Calculated properties

When In2O3 (space group P-3m1) is calculated with r²SCAN (remark: doubtful), the mh* (harmonic average over directions) is 1.406 m_e.

We ran r²SCAN on orthorhombic indium monoiodide (space group Cmcm) (-0.8% uniaxial deformation along [010]) and found that its mh* (harmonic average over directions) is 0.268 m_e, its strain energy is 0.215 meV/atom and its uniaxial stress σ (positive in tension) is -0.206 GPa.

We ran PBEsol on trigonal SnGe2SeTe2 (space group P3m1) (ε_biax = -1.5% in the (0001) plane) and found that its average volume per atom is 25.8 Å^3/atom.

When tetragonal Ba2TiSnO6 (space group P4/mmm) (+3% [001] uniaxial strain, lateral dimensions fixed) is calculated with PET-MAD-S 1.6 (machine-learned potential), the strain energy is 10.19 meV/atom and the uniaxial stress σ (positive in tension) is 7.649 GPa.